Calculated properties

Calculations on Sn on In's site next to a vacancy of Ga in InGaZnO4 (space group P2/m) (Ga and Zn ordered in rows, charge -1, spin 1/2, on the In site with 6 O at a mean 2.19 Å, about C1 symmetry, nucleus: O with 2 Zn at 1.97 to 1.98 Å and 1 Ga at 2.14 Å, with the most spin) with DFT-HSE06 yield an isotropic ¹⁷O hyperfine constant A_iso of -50.2 MHz, a uniaxial hyperfine constant b of the oxygen-17 nucleus (A∥ = a + 2b) of -129 MHz, a nuclear quadrupole coupling constant of ¹⁷O of -14.4 MHz, a η of 0.05, an integrated spin magnetization in the atom's Voronoi volume of 0.881 electrons and a s-projected spin magnetization within the atom's PAW sphere of 0.013 electrons. With transition-state theory on r2SCAN+rVV10, we obtain for methoxo(methyl)bis(methylcyclopentadienyl)hafnium adsorbed on methyl-terminated amorphous SiO2 with residual OH (2.8 Si-CH3 and 1.4 OH per nm²), a model of SiOCH (A = 1.45 nm², P = 10 Pa) (remark: not checked against measurements; one patch of a glass that a learned potential made; the slab may have a lower form) a lg θeq for molecular adsorption at 250 °C, with no reactions considered of -6.9. Calculations on the reaction Ru(dmbd)(CO)3 → Ru(dmbd)(CO)2* + CO* (Ru(dmbd)(CO)3 = tricarbonyl(2,3-dimethylbutadiene)ruthenium) at a full inhibitor layer of (dimethylamino)trimethylsilane (bound by SiMe3(NMe2) → SiC5H14N* + ½ H2; 1.9 per nm²), less one molecule per cell, on bare Ru(0001) (1.57 nm² cell, gas at 10 Pa) with transition-state theory on r2SCAN+rVV10 (remark: not checked against measurements; from a constrained structure, not a true saddle; the product can fall back, so it assumes a further step that takes 1 s; with estimated vibrations) yield a log10(net TOF / s⁻¹) at 150 °C, without competing reactions of 3.8, a log10(net TOF / s⁻¹) at 250 °C, without competing reactions of 3.2 and a log10(net TOF / s⁻¹) at 350 °C, without competing reactions of 2.7. Calculations on SiCl4 on Si(110) terminated by one H atom per surface Si atom (intact molecule, surface coverage 0.80 nm^-2) with RPA+rSE@PBEsol//r2SCAN+rVV10 (remark: not checked against measurements) yield an adsorption energy, negative when adsorption is favourable of -0.29 eV.